Simulation summary

DFT-PBEsol predicts that AgCu3O2 [No. 166] (at 16 GPa) (remark: doubtful) has a lattice parameter c of 9.071 Å. DFT-PBEsol predicts that HfGe2SiO8 [No. 47] (+0.5% uniaxial strain along [001]) has a distance from oxygen to the furthest atom in its first coordination sphere of 2.033 Å and an average transverse strain of -0.042 %.